Computed values

compound	case	functional	remark	result
amorphous HfO2 with 6.7 F per nm²	Cl atom (bonded to Hf of the surface) of reacted MoO2Cl2 (split into ClMoO2 (on Hf and O) and Cl (on Hf)), coverage 0.84 per nm²	r²SCAN ΔSCF on r²SCAN+rVV10 geometries	not checked against measurements; one small patch, and a learned potential made the glass; the surface is metastable, as it has a lower form; other products may be lower	Cl 2p3/2 core-level shift (CLS) from the line of Cl bound to Mo in gas-phase MoO2Cl2 -3.02 eV; Cl 2p3/2 initial-state shift vs. Mo-bound Cl in MoO2Cl2(g) -1.90 eV; screening term in ΔEB(Cl 2p3/2) relative to Mo-bound Cl in MoO2Cl2(g) -1.12 eV
OH-terminated amorphous SiO2 (4.1 OH nm⁻²)	Cl atom (bonded to Mo; one of 4 alike) of intact adsorbed MoOCl4, coverage 0.69 per nm²	PBEsol ΔSCF on r²SCAN+rVV10 geometries	not checked against measurements; one small patch, and a learned potential made the glass; the surface is metastable, as it has a lower form	Cl 2p3/2 core-level shift (CLS) from the line of Cl bound to Mo in gas-phase MoOCl4 -1.05 eV
adsorbate-free Ru(0001)	Cl atom (in ClMoO2; bonded to Mo) of the adsorbed product of the step MoO2Cl2 → MoO2Cl* + Cl*, coverage 0.99 per nm²	PBEsol ΔSCF on r²SCAN+rVV10 geometries	not checked against measurements; the product may have lower forms	Cl 2p3/2 binding energy shift relative to Cl bonded to Mo in gas-phase MoO2Cl2 (work function of the adsorbate-free surface added) -2.94 eV
hydroxylated α-Al2O3(0001) slab carrying 15.3 bridging OH groups per square nanometer of surface	Cl atom (bonded to Hf; accepting an H bond from O; one of 4 alike) of intact adsorbed HfCl4, coverage 0.73 per nm²	r²SCAN ΔSCF on r²SCAN+rVV10 geometries	not checked against measurements	Cl 2p3/2 core-level shift (CLS) from the line of Cl bound to Hf in gas-phase HfCl4 -4.01 eV; Cl 2p3/2 initial-state shift vs. Hf-bound Cl in HfCl4(g) -3.07 eV; screening term in ΔEB(Cl 2p3/2) relative to Hf-bound Cl in HfCl4(g) -0.94 eV
bare amorphous InGaZnO4	Cl atom (in CH3AlCl; bonded to Al) of reacted AlMe2Cl (split into CH3AlCl (on O) and CH3 (on O)), coverage 0.86 per nm²	r²SCAN ΔSCF on r²SCAN+rVV10 geometries	not checked against measurements; one small patch, and a learned potential made the glass; other products may be lower	core-level Cl 2p3/2 binding-energy shift (relative to Cl bonded to Al in gaseous AlMe2Cl) -0.69 eV; initial-state part of the Cl 2p3/2 shift (relative to Cl bonded to Al in gaseous AlMe2Cl) 0.79 eV; final-state (screening) part of the Cl 2p3/2 shift (relative to Cl bonded to Al in gaseous AlMe2Cl) -1.48 eV